Computed values

Within PBEsol, the band of the symmetric Mo-Cl stretch of Cl bonded to Mo (one mode per cell) at the reacting site before the step O-MoCl4* + H2S → O-MoCl3(SH)* + HCl (earlier: MoCl5 binds at O-H and loses Cl as HCl) on alpha-cristobalite SiO<sub>2</sub> (101) surface carrying 4.9 × 10¹⁴ single silanols/cm² (1.6 nm² surface cell) is found to have a mean length of the stretching bonds of 2.244 Å.